First-principles data

LiBaF3 [Pm-3m], +3% uniaxial strain along [001], other dimensions held | HSE06@PBE | calculated direct gap E$_{g}$,dir: 8.671 eV [experiment: unstrained LiBaF3 (Pm-3m): band gap 9.8 eV]
AlB2-type vanadium diboride | PBEsol | N(E) within ~0.2 eV of E$_{F}$: 0.391 states/eV per atom | average electron speed at the Fermi level: 5.034 10⁵ m/s | unscreened plasma energy averaged over polarisation directions: 6.128 eV | free-carrier plasma energy in the ab plane: 5.866 eV | unscreened plasma frequency along c: 6.619 eV | ρ × λ (directional average): 7.148 10⁻¹⁶ Ω m²
ordered MoSb$_{0.5}$P$_{0.5}$ [P-6m2] | PET-MAD-S 1.6 (machine-learned potential) | bulk modulus B$_{0}$: 168 GPa
Li$_{8}$Se$_{3}$O [Pm-3m] | PBEsol | direction-averaged optical dielectric constant: 4.301 | directionally averaged long-wavelength refractive index: 2.074 | birefringence Δn (n$_{e}$ − n$_{o}$): 0.000